First-principles data

Task: estimate the DFT-r2SCAN result for CaN₄P₂ (Cc) (T/K = 300).
Answer: median free path ℓ of the phonons that carry heat 27 nm, v_median of heat-carrying phonons 4.1 km/s and median relaxation time of heat-carrying phonons 6.6 ps

Task: estimate the r²SCAN+U result for HfMnO₄ (P2/c) (T/K = 600).
Answer: median free path ℓ of the phonons that carry heat 2.0 nm, v_median of heat-carrying phonons 2.5 km/s and median relaxation time of heat-carrying phonons 0.98 ps

Task: estimate the DFT-r2SCAN result for CNTi₂ (P4/mmm) (T/K = 600).
Answer: median free path ℓ of the phonons that carry heat 28 nm, v_median of heat-carrying phonons 5.1 km/s and median relaxation time of heat-carrying phonons 5.3 ps

Q: What does DFT-r2SCAN give for Cu₆La₆O₁₇ (P312) (T/K = 300)?
A: The median free path ℓ of the phonons that carry heat is 41 nm, the v_median of heat-carrying phonons is 2.7 km/s and the median relaxation time of heat-carrying phonons is 13 ps.

Q: What does DFT-r2SCAN give for Ir₂Se₄Zn (Fd3̄m) (T/K = 300)?
A: The median free path ℓ of the phonons that carry heat is 180 nm, the v_median of heat-carrying phonons is 2.2 km/s and the median relaxation time of heat-carrying phonons is 73 ps.

Task: estimate the DFT-r2SCAN result for GaMg₂O₆V (R3) (T/K = 300).
Answer: median free path ℓ of the phonons that carry heat 16 nm, v_median of heat-carrying phonons 4.1 km/s and median relaxation time of heat-carrying phonons 3.7 ps

Task: estimate the r²SCAN+U result for manganese(II) metaphosphate (C2/c) (T/K = 300).
Answer: median free path ℓ of the phonons that carry heat 7.0 nm, v_median of heat-carrying phonons 3.0 km/s and median relaxation time of heat-carrying phonons 2.3 ps

Task: estimate the DFT-r2SCAN result for Zn2TeS (Cm) (at 300 K).
Answer: median free path ℓ of the phonons that carry heat 160 nm, v_median of heat-carrying phonons 2.1 km/s and median relaxation time of heat-carrying phonons 70 ps

Task: estimate the r²SCAN+rVV10 result for ZnInGaSe3S (P1) (at 600 K).
Answer: median free path ℓ of the phonons that carry heat 47 nm, v_median of heat-carrying phonons 2.1 km/s and median relaxation time of heat-carrying phonons 19 ps

Q: What does DFT-r2SCAN give for O₅SiZn₂ (Imm2) (T/K = 600)?
A: The median free path ℓ of the phonons that carry heat is 38 nm, the v_median of heat-carrying phonons is 2.9 km/s and the median relaxation time of heat-carrying phonons is 10 ps.

Task: estimate the DFT-r2SCAN result for FeGaHfIr (F4̄3m) (T/K = 600).
Answer: median free path ℓ of the phonons that carry heat 17 nm, v_median of heat-carrying phonons 2.3 km/s and median relaxation time of heat-carrying phonons 6.4 ps

Q: What does r²SCAN+U give for Na6MnO4 (P63mc) (at 300 K)?
A: The median free path ℓ of the phonons that carry heat is 19 nm, the v_median of heat-carrying phonons is 2.8 km/s and the median relaxation time of heat-carrying phonons is 5.0 ps.

Task: estimate the DFT-r2SCAN result for BaBiO₆Ru (P312) (T/K = 300).
Answer: median free path ℓ of the phonons that carry heat 21 nm, v_median of heat-carrying phonons 2.1 km/s and median relaxation time of heat-carrying phonons 11 ps

Q: What does r²SCAN+U give for Ba₃MnO₉Sb₂ (P3̄m1) (T/K = 600)?
A: The median free path ℓ of the phonons that carry heat is 14 nm, the v_median of heat-carrying phonons is 3.0 km/s and the median relaxation time of heat-carrying phonons is 3.8 ps.

Q: What does DFT-r2SCAN give for Y3O2F5 (Pnma) (at 600 K)?
A: The median free path ℓ of the phonons that carry heat is 5.6 nm, the v_median of heat-carrying phonons is 2.8 km/s and the median relaxation time of heat-carrying phonons is 1.9 ps.

Task: estimate the DFT-r2SCAN result for C40 niobium disilicide (P6₂22) (T/K = 600).
Answer: median free path ℓ of the phonons that carry heat 30 nm, v_median of heat-carrying phonons 4.5 km/s and median relaxation time of heat-carrying phonons 6.5 ps